monoclinic hafnium oxide, $\mathrm{Zr_{Hf}}$-$\mathrm{O_{i}}$ complex, charge -1, spin 1/2, about C1 symmetry, nucleus: Hf with 8 O at 2.06 to 2.31 Å, 2.1 Å from the atom with the most spin
functional: PBEsol on HSE06 geometries
remark: this charge is never the stable one; the isotropic part lacks core polarization
Hf-177 isotropic HFCC: -20.8 MHz
¹⁷⁷Hf dipolar HFC A$_{dip}$ (A∥ = A$_{iso}$ + 2A_dip): -0.50 MHz